KScS2 (space group P63/mmc) by LDA => hole mass (harmonic mean over directions) 0.529 m_e, shear modulus (Hill average) 36.45 GPa, Young's modulus (Hill average) 90.53 GPa, elastic constant C11 107.3 GPa, elastic constant C12 36.32 GPa